Simulation summary

| compound | space group | method | remark | result |
|---|---|---|---|---|
| NaSr2LaBe8N8 | P422 | r²SCAN | - | magnetic moment 0.0 μB/atom |
| (110) cubic Ca3NTe surface | #221 | r²SCAN | - | γ_surf 0.4 J/m2 |
| (11-20) D019 Mn3Sn surface | - | r²SCAN | - | γ_surf 1.2 J/m2 |
| (0001) rhombohedral ScSbO3 surface | #148 | r²SCAN | - | IP 5.6 eV |
| rhombohedral AlSi4C4N | #160 | r2SCAN+rVV10 | - | formation enthalpy -0.6 eV/atom |
| (010) orthorhombic Y2ScNi surface | #62 | RPBE | on (010), C next to Y, H to Sc and Y | RPBE dissociative adsorption energy of CH4 (adjacent fragments) -0.90 eV |
| (001) monoclinic Ba2Sr4C9 surface | #12 | the study of adsorption in HSE06+D4 (starting from r2SCAN's structures) | - | O adsorption energy (HSE06+D4) 0.11 eV; S adsorption energy (HSE06+D4) -1.92 eV; ΔE_O* − ΔE_S* at the HSE06-D4 level 2.03 eV |
| Sr15B4N14 | P4 | r²SCAN | - | magnetic moment 0.0 μB/atom |